| crystal | case | functional | remark | result |
|---|---|---|---|---|
| amorphous-phase InGaZnO<sub>4</sub> | In atom (bonded to 6 O; to 5 O without the defect; 3.92 Å from the defect) at an O vacancy (charge +2; the missing O was bonded to 1 In and 3 Zn; nearest metals Zn at 2.0 Å, In at 2.2 Å, Zn at 2.4 Å, Zn at 2.7 Å and Zn at 3.3 Å) | r2SCAN meta-GGA | such values missed their lab check, which had only other elements; a learned potential made the glass; includes a lasting rearrangement of the glass | quadrupole coupling C_Q of ¹¹⁵In 219 MHz; field-gradient asymmetry η 0.24 |
| 4-layer stack of BN in Ab Bc Ca Bc stacking | site order: bottom to top, uppercase = anion | rev-vdW-DF2 with spin-orbit coupling | not checked against measurements | mean electrostatic potential at layer 2's atoms minus layer 1's (from the bottom) 162.6 mV; mean electrostatic potential at layer 3's atoms minus layer 2's (from the bottom) 135.3 mV; mean electrostatic potential at layer 4's atoms minus layer 3's (from the bottom) -156.6 mV |